Calculated properties

Formula & Symmetry & Functional & Formation energy [eV per atom] \\
\hline
CdGe$_{3}$Li$_{2}$P$_{4}$S$_{4}$Zn$_{2}$ & P$\bar{4}$, #81 & HSE06 hybrid DFT & -0.58 \\